First-principles data

When TlScSe2 [R-3m] is calculated with HSE06 hybrid DFT, the min[E_CB2(k) − E_CB1(k)] for k near the CBM (HSE06, up to 5 eV) is 0.32 eV, the average effective mass of the heavier carrier (HSE06) is 0.86 m_0 and the contrast in directionality between electrons and holes with the HSE06 hybrid functional is 2.6. We ran HSE06+D3 on (OF2)(CF4) [Cmc2_1] and found that its net spin moment is 0.00 μB/atom. We ran r2SCAN meta-GGA on the (111) surface of TmPd2Sn [Fm-3m] and found that its surface energy is 1.32 J/m2. We ran r2SCAN meta-GGA on SmPd4Ag4 [I4/mmm] and found that its mean atomic volume is 17.2 A^3/atom. When HoOs3IrP12 [R-3] (temperature: 300) is calculated with r2SCAN meta-GGA, the 4ph share of heat-carrying phonon scattering at T = 300 K in r2SCAN is 11 % and the MFP below which phonons contribute 50% of κ_lat at 300 K (r²SCAN, BTE) is 14.3 nm. We ran AMSET without the carriers' screening of phonons (r2SCAN's bands fitted to HSE06's, with spin-orbit coupling) on Ag2MgSnTe4 [I-4] (temperature: 900, bands: hse06, carriers: electrons, doping: 19) and found that its relative contribution of polar optical phonons to electron scattering in the pure crystal at 900 K is 83 %, its 1/τ_POP (electrons, pure crystal, 900 K) is 74.9 per ps and its AMSET thermopower at n = 10¹⁹ cm⁻³ and T = 900 K is -329 μV/K. We ran r2SCAN meta-GGA on CaB2C14 [Pm] and found that its bulk modulus B_0 is 125 GPa. We ran r2SCAN meta-GGA on GaO [P4_2/m] (temperature: 300) and found that its r2SCAN Boltzmann-transport lattice thermal conductivity κ_l along the best-conducting direction at 300 K is 45.09 W/m·K, its mean κ_lat at 300 K with no phonon–isotope scattering (r2SCAN phonon BTE) is 27.12 W/m·K, its relative weight of four-phonon processes in the scattering of heat-conducting phonons at 300 K (r2SCAN Boltzmann transport) is 6.8 %, its MFP below which phonons contribute 50% of κ_lat at 300 K (r²SCAN, BTE) is 95.7 nm, its a-axis lattice thermal conductivity at 300 K (r2SCAN, phonon BTE) is 17.19 W/m·K and its lattice thermal conductivity along the b axis at 300 K (BTE, r2SCAN) is 17.19 W/m·K. We ran HSE06 hybrid DFT on CuSi2N3 [Imm2] and found that its theoretical E_g^dir is 3.40 eV, its density is 4.59 g/cm³ and its energy relative to competing phases is 127 meV per atom. When LaZn12Al [Fm-3c] is calculated with DFT-LDA, the bulk modulus B_0 is 101 GPa. When chalcopyrite BeSnAs2 [I-42d] is calculated with strained cells' stresses (r2SCAN), the longitudinal elastic stiffness given to AMSET is 130 GPa. We ran AMSET without the carriers' screening of phonons (r2SCAN's bands fitted to HSE06's, with spin-orbit coupling) on Cd8Te7Se [F-43m] and found that its μ_p at 300 K from AMSET is 48 cm2/V·s, its p-type PF_max (AMSET, 300 K) is 6.5 μW/(cm K²), its p-type Seebeck coefficient S (10¹⁹ cm⁻³, 300 K, AMSET) is 277 μV/K, its figure of merit zT at 300 K and optimal hole doping, using an assumed value of κ_l is 0.17, its AMSET-calculated p-type mobility at 300 K along the axis with the second-highest mobility is 48 cm2/V·s and its Fröhlich scattering rate for holes in the pristine material at 300 K is 63.2 per ps.